Calculated properties

Task: estimate the r²SCAN on HSE06 geometries result for the nitrogen-sulfur pair (N_i–S_Si) in diamond cubic silicon (charge 0, spin 1/2, about Cs symmetry, nucleus: N with 3 Si at 1.71 to 1.77 Å, part of the defect, 5.34 Å from the atom with the most spin) (remark: the cell is far too small for this state; in a test radical the isotropic part was over 25% off the all-electron value).
Answer: a_iso(¹⁴N) 0.96 MHz and axial part b of the ¹⁴N hyperfine interaction (A∥ = a_iso + 2b) 0.19 MHz

Q: What does PBEsol on HSE06 geometries give for the lithium-lithium pair (Li_i–Li_Ga) in wurtzite gallium nitride (charge +1, spin 1, about Cs symmetry, nucleus: N with 4 Ga at 1.93 to 1.95 Å, 2.98 Å from the atom with the most spin, mean of 2 alike)?
A: The a_iso(¹⁴N) is 1.15 MHz, the axial part b of the ¹⁴N hyperfine interaction (A∥ = a_iso + 2b) is 1.34 MHz, the ¹⁴N NQCC is 0.33 MHz and the local spin population from Voronoi analysis is 0.058 electrons.

Q: What does r²SCAN on HSE06 geometries give for the vacancy-zirconium pair (VAl–ZrAl) in wurtzite aluminum nitride (P63mc) (charge -1, spin 1/2, about C1 symmetry, nucleus: N with 4 Al at 1.89 to 1.90 Å, 2.89 Å from the atom with the most spin, the higher in isotropic coupling's size of 2 such) (remark: in a test radical the isotropic part was over 25% off the all-electron value)?
A: The a_iso(¹⁴N) is 5.12 MHz and the axial part b of the ¹⁴N hyperfine interaction (A∥ = a_iso + 2b) is 2.20 MHz.

Q: What does DD-PBE0 on HSE06 geometries give for a cobalt atom occupying a silicon lattice site (CoSi) in sinoite (disilicon dinitride oxide) (charge 0, spin 5/2, about C1 symmetry, nucleus: N with 2 Si at 1.71 to 1.72 Å and 1 Co at 1.84 Å, 1.84 Å from the atom with the most spin)?
A: The a_iso(¹⁴N) is 10.4 MHz, the axial part b of the ¹⁴N hyperfine interaction (A∥ = a_iso + 2b) is -2.16 MHz and the local spin population from Voronoi analysis is 0.424 electrons.

Task: estimate the DD-PBE0 on HSE06 geometries result for the hydrogen-magnesium pair (H_i–Mg_B) in hexagonal boron nitride (at the measured lattice, charge +1, spin 1/2, about C1 symmetry, nucleus: N with 2 B at 1.44 Å and 1 Mg at 2.00 Å, with the most spin).
Answer: a_iso(¹⁴N) 34.4 MHz, axial part b of the ¹⁴N hyperfine interaction (A∥ = a_iso + 2b) 30.4 MHz, ¹⁴N NQCC 3.62 MHz and local spin population from Voronoi analysis 0.585 electrons

Q: What does PBEsol on HSE06 geometries give for the germanium-germanium pair (GeSi–GeSi) in β-silicon nitride (P63/m) (charge -1, spin 1/2, about C1 symmetry, nucleus: N with 2 Si at 1.65 to 1.68 Å and 1 Ge at 1.91 Å, 1.91 Å from the atom with the most spin) (remark: this charge is never the stable one)?
A: The a_iso(¹⁴N) is 77.5 MHz, the axial part b of the ¹⁴N hyperfine interaction (A∥ = a_iso + 2b) is 6.45 MHz, the ¹⁴N NQCC is -1.82 MHz and the local spin population from Voronoi analysis is 0.152 electrons.

Q: What does DD-PBE0 on HSE06 geometries give for N on O's site next to a vacancy of Y in cubic Y2O3 (Ia-3) (charge -1, spin 1/2, on the Y site with 6 O at a mean 2.28 Å, about C1 symmetry, nucleus: N with 1 O at 1.38 Å and 2 Y at 2.41 to 2.55 Å, part of the defect and with the most spin) (remark: this charge is never the stable one)?
A: The a_iso(¹⁴N) is 30.3 MHz, the axial part b of the ¹⁴N hyperfine interaction (A∥ = a_iso + 2b) is 35.6 MHz, the ¹⁴N NQCC is -7.04 MHz and the local spin population from Voronoi analysis is 0.734 electrons.

Task: estimate the PBEsol on HSE06 geometries result for the vacancy-nitrogen pair (VIn–NO) in IGZO (P2/m) (Ga and Zn ordered in rows, charge -1, spin 1/2, on the In site with 6 O at a mean 2.19 Å and the O site with 1 Ga and 3 In at a mean 2.15 Å, about C1 symmetry, nucleus: N with 1 O at 1.35 Å, 1 Ga at 2.00 Å and 1 In at 2.23 Å, part of the defect and with the most spin) (remark: this charge is never the stable one).
Answer: a_iso(¹⁴N) 22.6 MHz, axial part b of the ¹⁴N hyperfine interaction (A∥ = a_iso + 2b) 31.8 MHz and local spin population from Voronoi analysis 0.632 electrons